We ran r²SCAN on orthorhombic Hf4Zr2GaSb2 (Amm2, No. 38) and found that its average distance from Zr to its 11 nearest neighbors is 3.173 angstrom.
We ran r²SCAN on monoclinic ZrTi2PdNi3P4 (Pm, No. 6) and found that its average distance from Zr to its 11 nearest neighbors is 2.756 angstrom and its average distance from Ti to its 11 nearest neighbors is 2.714 angstrom.
We ran r²SCAN on HfZr5Si3 (Amm2) and found that its average distance from Zr to its 11 nearest neighbors is 3.057 angstrom.